First-principles data

Within RPBE, Zn on the Si site at the (011) twin boundary in MnP-type NiSi (one solute atom per 0.66 nm²) (remark: not checked against measurements) is found to have an E_seg,min (from a substitutional site in bulk NiSi, negative if bound) of 0.08 eV.

Sb substituting for Si at the coincidence interface of Pnma NiSi(010) with two sheets of graphene (substituting on the most open Si site, one solute atom per 1.13 nm², matched at 4:21 surface cells, rotated by 12.6°, graphene strained by 2.4% and 1%) was studied in r2SCAN+rVV10 (remark: not checked against measurements; an idealized interface, with no sites tried inside the graphene), where its E_seg vs. substitutional solute in bulk NiSi (E_seg < 0: segregation favored) equals -2.20 eV.

B-on-Si substitution at the coincidence heterointerface of Pnma NiSi(010) and WC-prototype TaN(0001) with Ta termination (one solute atom per 1.42 nm², matched at 5:19 surface cells, rotated by 7.4°, TaN strained by 3.5% and -3%) was studied in r2SCAN (remark: not checked against measurements; an idealized interface, with no sites tried inside the TaN; the solute relaxes over 1 Å off that site), where its E_seg,min (from a substitutional site in bulk NiSi, negative if bound) equals -0.83 eV.